hybrid DFT (HSE06) gives oxygen-vacancy–fluorine complex near the interface of an amorphous SiO2 film on amorphous InGaZnO4 (in the amorphous SiO2, 1.6 Å away from interface 1) (remark: one site in one model; includes a wider rearrangement of the stack; not checked against measurements) a passivation energy with respect to molecular F2 for EF at midgap of amorphous InGaZnO4 (exothermic < 0) of -3.54 eV and a passivation reaction energy at the midgap Fermi level of amorphous InGaZnO4, HF consumed and 1/2 H2 formed (negative if exothermic) of -0.63 eV.
HISS gives oxygen-vacancy–fluorine complex near the interface of an amorphous Al2O3 film on amorphous InGaZnO4 (in the amorphous Al2O3, 1.4 Å away from interface 2) (remark: one site in one model; a nearby site is lower; a lower state of another sort isn't counted; a lower structure may be missing; not checked against measurements) a passivation energy with respect to molecular F2 for EF at midgap of amorphous InGaZnO4 (exothermic < 0) of -3.73 eV and a passivation reaction energy at the midgap Fermi level of amorphous InGaZnO4, HF consumed and 1/2 H2 formed (negative if exothermic) of -0.69 eV.